[PBEsol on r2SCAN geometries] K_Cu substitutional defect in amorphous Cu₅₀Ta₅₀, mean over sites (remark: the same calculation in r2SCAN missed its lab check; a learned potential made the glass; some hops differ from the host atom's; only 1 site gave a value; sites were chosen for an easy hop of the host's atom): excess activation energy of vacancy-mediated hopping over Cu's own (hop barrier difference less vacancy binding) = -0.69 eV